DFT results

1. chalcopyrite AgInS2 (I-42d), Fe on In's site: HSE06 charge-state transition level (0/−1) referenced to the VBM 0.99 eV, charge-state transition level (0/−1) under the CBM 0.54 eV
2. NiSi2 (Fm-3m), He migration by the interstitial mechanism, fluorite-type: r2SCAN ΔEm for 3D migration 3.61 eV
3. Sc₅SeS₅ (C2/m, monoclinic), neutral sulfur-site vacancy, 4i site at (0.17, 0, 0.33), S-rich conditions: r2SCAN unrelaxed defect formation energy 4.66 eV, total magnetic moment change ΔM 0.0 μ_B
4. ThCr2Si2-type BaCo₂As₂ (I4/mmm, tetragonal), (101)-oriented surface, As termination above Co: r2SCAN out-of-plane displacement of outer arsenic atoms (positive away from the slab centre) 0.08 angstrom
5. orthorhombic perovskite bismuth indate (Pna2₁, orthorhombic), bismuth-site vacancy, optimal growth conditions for forming the defect: r2SCAN with HSE06 band edges E_form at the VBM (q = -3) 6.88 eV
6. CrRhTe₄ (P2/m, monoclinic): r2SCAN+rVV10 N(EF) with SOC 0.50 per eV per atom
7. TbPdGa₂ (Cmcm, orthorhombic), (010)-oriented surface, Tb termination above 2 Ga: r2SCAN out-of-plane displacement of outer terbium atoms (positive away from the slab centre) -0.11 angstrom
8. CdSbP (C2, monoclinic), substitutional silicon on the phosphorus site, optimal growth conditions for forming the defect: r2SCAN+rVV10 with HSE06 band edges formation energy (EF = Eg/2) 1.34 eV
9. Ba₃Si₆O₁₂N₂ (P-3, trigonal), (0001)-oriented surface, a half layer of Ba termination above Ba and 3 O, from the bulk band edges: r2SCAN ionisation energy 4.5 eV
10. scheelite-type barium molybdate, substitutional carbon on the oxygen site: r2SCAN with HSE06 band edges (remark: further charges may be stable) charge-state transition level (+2/+1) referenced to the VBM 2.95 eV, charge-state transition level (+2/+1) under the CBM 2.64 eV, charge-state transition level (+1/0) referenced to the VBM 3.46 eV, charge-state transition level (+1/0) under the CBM 2.13 eV, charge-state transition level (0/−1) referenced to the VBM 3.92 eV, charge-state transition level (0/−1) under the CBM 1.66 eV
11. zirconium silicate (I4₁/amd, tetragonal), oxygen-site vacancy: r2SCAN charge-state transition level (+2/0) referenced to the VBM 2.46 eV, charge-state transition level (0/−1) referenced to the VBM 5.04 eV, charge-state transition level (−1/−2) referenced to the VBM 5.09 eV
12. CdIn₂GeAs₄ (I-42m, tetragonal), substitutional yttrium on the cadmium site, optimal growth conditions for forming the defect: r2SCAN+rVV10 with HSE06 band edges formation energy (EF = Eg/2) 1.53 eV
13. SrBi₂O₄ (C2/m, monoclinic), (201)-oriented surface, Bi termination above O, from the bulk band edges: r2SCAN+rVV10 ionisation energy 4.7 eV
14. Ba₂SrCu₃F₁₄ (C2/c, monoclinic), neutral strontium-site vacancy, Sr-rich growth conditions: r2SCAN unrelaxed defect formation energy 12.91 eV
15. Hf₁.₅Zr₀.₅CuSb₃ (P-4m2, tetragonal), chemically disordered alloy: r2SCAN mixing energy -0.1 meV atom⁻¹, solid-solution interaction parameter W -0.002 eV per shared site, crystallographic density Dx 9.41 g/cm³, (V − V_Vegard)/V_Vegard 0.0 %
16. Hf₃O₃N₂ (Cm, monoclinic), hafnium interstitial: r2SCAN with HSE06 band edges number of singly occupied orbitals in the -2 charge state 0.00
17. Föppl-structure lithium peroxide, substitutional fluorine on the oxygen site: DD-RSH-CAM (remark: further charges may be stable) charge-state transition level (0/−1) referenced to the VBM 3.47 eV, charge-state transition level (0/−1) under the CBM 3.86 eV
18. ditellurium pentoxide (P2₁, monoclinic), hydrogen in an interstitial position: HSE06 charge-state transition level (+1/−1) referenced to the VBM 2.22 eV, charge-state transition level (+1/−1) under the CBM 0.95 eV
19. rutile magnesium fluoride, substitutional oxygen on the fluorine site: DD-RSH-CAM (remark: further charges may be stable) charge-state transition level (+3/+2) referenced to the VBM 3.26 eV, charge-state transition level (+3/+2) under the CBM 10.98 eV, charge-state transition level (+2/+1) referenced to the VBM 3.79 eV, charge-state transition level (+2/+1) under the CBM 10.45 eV, charge-state transition level (+1/0) referenced to the VBM 4.02 eV, charge-state transition level (+1/0) under the CBM 10.22 eV
20. Sr6SeS5 (C2/m), interstitial Se: r2SCAN+rVV10 with HSE06 band edges (remark: further charges may be stable) charge-state transition level (+2/0) referenced to the VBM 0.41 eV, charge-state transition level (+2/0) under the CBM 2.94 eV
21. MgZn2(AsO4)2 (P21/c), As vacancy: r2SCAN with HSE06 band edges charge-state transition level (−3/−5) referenced to the VBM 4.39 eV, charge-state transition level (−3/−5) under the CBM 0.50 eV
22. YNiAl₄Ge₂ (R-3m, rhombohedral), (10-11)-oriented surface, a half layer of Y termination above Al: r2SCAN surface energy per unit area 1.4 J m-2
23. SrCu₂O₂ (I4₁/amd, tetragonal), hydrogen in an interstitial position: HSE06 (remark: further charges may be stable) charge-state transition level (+1/−1) referenced to the VBM 1.95 eV, charge-state transition level (+1/−1) under the CBM 1.24 eV
24. BaPd₂Sb₂ (P4/nmm, tetragonal), (101)-oriented surface, PdSb termination above PdSb and 2 Ba: r2SCAN workfunction 4.4 eV